Computed values

At the r2SCAN with HSE06 band edges level, a substitutional Zr impurity at the La site in La2O2Te (lanthanum oxytelluride) (I4/mmm) shows a zero-phonon energy for hole capture at a centre of charge 0 of 1.82 eV, a relaxation energy E_rel (hole capture, initial charge 0) of 0.46 eV, a mean phonon energy ħω for hole capture at q = 0 of 47 meV, a lower bound to the Huang-Rhys S factor for hole capture at a centre in charge state 0 of 9.9, a classical energy barrier for hole capture by multiphonon emission at charge 0 of 1.01 eV and a PL peak position for radiative hole capture by the 0 charge state of 1.36 eV.

At the r2SCAN with HSE06 band edges level, Sb on Sn's site in Lu2Sn2O7 (Fd-3m) shows a number of unpaired electrons (q = +1) of 0.00, a number of unpaired electrons (q = 0) of 1 and a number of unpaired electrons (q = -1) of 0.00.